[DFT-LDA] In4NPAs2 (R3m): DOS within ~0.2 eV of EF = 0.090 states/eV per atom
[DFT (r2SCAN)] YScO3 (I4/mcm): structural energy difference relative to the R-3c form = 109.0 meV per atom
[rev-vdW-DF2] NbPtS2Se2 (P3m1): K0 = 44 GPa
[DFT (PBE)] MgCr2O4 (I4_1/amd): magnetic moment per atom = 0.0 Bohr magnetons per atom
[GFN1-xTB (tight binding)] ordered Ge0.2Si0.8C (R3m): average volume per atom = 11 Å^3/atom
[DFT (PBE)] KHgSb (P6_3/mmc) (remark: doubtful): single-crystal elastic constant C13 = 5.81 GPa, single-crystal elastic constant C33 = 19.96 GPa, single-crystal elastic constant C44 = 7.10 GPa
[DFT (PBEsol)] Ag2CuAl (P3m1), -0.8% axial strain in the [11-20] direction: strain averaged over the two transverse directions = 0.250 %
[PBE+D3(BJ)] fcc Cu: aggregate shear-wave velocity VS = 2.603 km/s, ΘD (elastic) = 386.0 K; vs measured: transverse speed of sound = 2.26 km/s (polycrystal, 293 K), Debye temperature = 315 K (3-layer polytype, calorimetric, fitted where Cm = half of 3R)
[DFT (PBE)] Sc2Al3BN6 (Cm): theoretical density = 3.369 g/cm3, average nearest-neighbor distance = 1.828 Å, cell length a = 11.22 Å, length of lattice vector b = 3.174 Å, c lattice constant = 7.480 Å, lattice angle β of the conventional cell = 100.4 °
[BLYP] ordered Ga0.6Al0.4Sb (R3m), (0001) plane strained biaxially by +3%: theoretical electronic band gap = 0.0 eV; vs measured: Ga0.6Al0.4Sb (alloy, F-43m): band gap = 1.16 eV (300 K, cast ingot, p-type 8.6e17 to 2.8e18 cm-3, optical)
[WC] CdHgSe2 (P-4m2), -1% biaxial strain in the (001) plane: average volume per atom = 29 Å^3/atom
[DFT (PBE)] SiO2 (P6_322), (0001) plane strained biaxially by +1.2% (remark: doubtful): reciprocal of the direction-averaged inverse hole effective mass = 1.701 m_0
[DFT (PBE)] Mn3Co6Ga2Ge (P-3m1), -3% axial strain in the [11-20] direction (remark: doubtful): magnetic moment per atom = 1.1 Bohr magnetons per atom
[PBE+D3] MgZnPI (P3m1): ΔEf = -0.5 eV/atom
[DFT-LDA] Sc2Ni2N3Br3 (P-6m2): magnetic moment per atom = 0.1 Bohr magnetons per atom
[DFT-LDA] Mo3S4Se2, 2D form (remark: doubtful): valence band maximum below the vacuum level = 5.7 eV
[DFT-LDA] CaCuOS (Pmmm) (remark: doubtful): DOS within ~0.2 eV of EF = 0.257 states/eV per atom
[DFT (PBEsol)] SrGeCO (P3m1): ΔEf = 0.1 eV/atom
[bond-order (force field)] ZnTe (F-43m), +1% biaxial strain in the (001) plane: softest optical mode frequency at q = 0 (negative if unstable) = 237.9 cm^-1
[DFT (PBE)] Sn5Ge3Si2 (Cm): average volume per atom = 29 Å^3/atom
[PET-OMAD-S+D3(BJ) (machine-learned potential)] Mg6ZnO7 (R-3m), +1.6% axial strain in the [0001] direction: average volume per atom = 9 Å^3/atom
[SCAN] PbZrO3 (Pm-3m), using the PbTiO3 cell parameters: reciprocal of the direction-averaged inverse hole effective mass = 0.393 m_0
[DFT (PBEsol)] PbCdZrTe4 (R3m): theoretical density = 7.229 g/cm3, average nearest-neighbor distance = 2.910 Å, cell length a = 4.126 Å, c lattice constant = 43.06 Å, average Zr-site bond length (6 nearest neighbors) = 2.932 Å
[DFT (PBEsol)] Ti4PdPt3Si4 (P-43m) (remark: doubtful): orientationally averaged electronic relative permittivity εr,∞ = 18.55, zero-frequency electronic refractive index (directional average) = 4.307
[AM05] Ba3SnTi2O9 (P4/mmm), 8 GPa (remark: doubtful): reciprocal of the direction-averaged inverse hole effective mass = 1.121 m_0
[DFT (PBE)] ordered Sn0.5Ge2.5N4 (F-43m), +1.6% axial strain in the [001] direction: total energy per atom referenced to zero strain = 1.686 meV per atom, σ (uniaxial, tension positive) = 3.358 GPa
[DFT (PBEsol)] ordered Sn0.5Ge0.5Se0.5Te0.5 (P4/mmm): K0 = 52 GPa
[DFT (PBE)] MoCrB8 (C2/m), 6 GPa: cell length a = 7.420 Å, length of lattice vector b = 2.885 Å, c lattice constant = 7.397 Å, theoretical density = 4.971 g/cm3, average nearest-neighbor distance = 1.821 Å, minimum first-shell distance around Mo = 2.165 Å
[PET-OMat-S+D3(BJ) (machine-learned potential)] ordered In0.75Ga0.25Se0.75S0.25 (P3m1), +3% equibiaxial strain in (0001), other strain components zero: total energy per atom referenced to zero strain = 13.76 meV per atom, mean in-plane stress (negative in compression) = 2.433 GPa
[WC] 3C-GaP: theoretical electronic band gap = 1.4 eV; vs measured: band gap = 2.25 eV (p-type)
[DFT (PBEsol)] Zr4CN3 (R-3m), +1.5% equibiaxial strain in (10-10), other strain components zero: average nearest-neighbor distance = 2.294 Å, minimum first-shell distance around C = 2.301 Å, d_max from C to its first coordination shell = 2.315 Å
[DFT (r2SCAN)] ordered Hf0.6Zr0.4S2, 2D form, uniaxially strained by +1.5% along a shortest lattice vector, transverse dimensions unchanged: average nearest-neighbor distance = 2.548 Å, thickness between the outermost atoms = 2.867 Å, minimum first-shell distance around Hf = 2.537 Å, d_max from Hf to its first coordination shell = 2.556 Å